DFT results

Within DFT (LDA), Sb2NbAsO10 (Amm2) is found to have a volume per atom of 15.1 Å³/atom.

The (11-20) surface plane of cadmium mercury zinc sulfide (CdHgZn2S4) (P3m1) (5.9 Å thick) was studied in PET-OMAD-S (machine-learned potential), where its specific surface energy equals 0.34 J m-2.

Within DFT-PBEsol, the (001) surface plane of LiScO2 (lithium scandate) (P4_12_12) (4.9 Å thick) is found to have a specific surface energy of 1.27 J m-2.

Within PBE+D3, an ultrathin sheet of BiSbSeTe2 (C2/m) (1 layer thick) (remark: doubtful: it includes the strain energy of another functional's geometry) is found to have a formation energy per atom of -0.18 eV per atom.

the intermetallic Nb2Mo3(100) surface (C2/m) (19.4 Å thick) was studied in DFT-PBEsol, where its theoretical bandgap equals 0.00 eV.

Within PET-MAD-S 1.6 (machine-learned potential), vacancy-ordered double perovskite cesium hafnium chloride is found to have a formation energy per atom of -2.35 eV per atom.

Within DFT-PBEsol, the zinc-blende aluminum phosphide(110) surface (3.9 Å thick) is found to have an ionization energy of 6.05 eV.

the intermetallic WMo(001) surface (Pmmm) (15.6 Å thick) was studied in DFT-PBE (remark: doubtful: it includes the strain energy of another functional's geometry), where its specific surface energy equals 3.13 J m-2.

PtCu (P-6m2) was studied in optB88-vdW (remark: doubtful), where its electronic density of states near the Fermi level (within about 0.2 eV) equals 0.428 states/eV per atom.

hafnium cobalt silicide (HfCoSi) (F-43m) was studied in DFT-PBE, where its frequency of the lowest Γ-point optical mode (negative values denote imaginary frequencies) equals 196.2 cm^-1.

The (100) surface plane of cobalt nickel silicide (Co2NiSi6) (Immm) (5.6 Å thick) was studied in DFT-PBEsol, where its work function Φ equals 4.95 eV.

Within DFT-PBEsol, the L10 NiFe(110) surface (7.0 Å thick) is found to have a mean NN distance of 2.429 Å, a film thickness (nucleus to nucleus) of 5.205 Å and a minimum nearest-neighbour distance of 2.420 Å.

intermetallic PtIr (R-3m) was studied in DFT-PBEsol, where its lattice parameter a equals 2.747 Å, its lattice constant c equals 13.35 Å, its mass density equals 22.12 g/cm³, its mean NN distance equals 2.732 Å and its minimum nearest-neighbour distance equals 2.732 Å.

InGaSbAs (R3m) was studied in DFT-PBEsol, where its lattice parameter a equals 4.312 Å, its lattice constant c equals 21.11 Å, its mass density equals 5.586 g/cm³, its mean NN distance equals 2.553 Å and its minimum nearest-neighbour distance equals 2.465 Å.

Ni-site Pt in intermetallic NiCu2 (Fm-3m) (1-in-8 replacement) was studied in DFT (LDA), where its lattice parameter a equals 5.362 Å, its average distance from the impurity site to the 8 nearest atoms equals 2.434 Å and its relative change in volume per atom equals 2.494 %.

gallium aluminum oxide (GaAlO3) (R3c) was studied in DFT-PBE (remark: doubtful: it includes the strain energy of another functional's geometry), where its formation energy per atom equals -2.38 eV per atom.

Within DFT-PBE, NiAs-type palladium antimonide is found to have a lattice parameter a of 4.137 Å, a lattice constant c of 5.691 Å, a mass density of 8.983 g/cm³, a mean NN distance of 2.780 Å and a minimum nearest-neighbour distance of 2.780 Å. When it is measured, a = 4.078, c = 5.592 Å (B8_1 (NiAs type)) and the density is 9.37 g/cm³ (sudburyite, directly measured).

Within DFT-PBE, MoSeTe (P6_3mc) (remark: doubtful: it includes the strain energy of another functional's geometry) is found to have a formation energy per atom of -0.44 eV per atom.

Neutral antisite Sb on the Te sublattice (next to 3 Ga) in Ge2SbGaTe5 (P3m1) (36-atom simulation cell, with respect to the elemental phases) was studied in DFT-r2SCAN (remark: doubtful: it includes the strain energy of another functional's geometry), where its E_form equals 0.38 eV.

intermetallic HfScW2Mo2 (Imm2) was studied in SCAN (remark: doubtful: it includes the strain energy of another functional's geometry), where its formation energy per atom equals -0.06 eV per atom.

Within LAK, the Ga5PAs2Sb2(11-20) surface (R3m) (8.2 Å thick) is found to have a theoretical min. direct gap of 1.502 eV.

LiGaSSe (Pmn2_1) was studied in DFT-HSE06, where its theoretical width of the largest electronic gap close to EF equals 1.717 eV and its theoretical energy separation between the highest filled and lowest empty states equals 1.717 eV.

the hexagonal molybdenum phosphide(11-20) surface (9.7 Å thick) was studied in DFT-PBEsol, where its work function Φ equals 4.63 eV.

Pt2Bi3Sb (R-3) was studied in DFT-r2SCAN, where its formation energy per atom equals -0.31 eV per atom.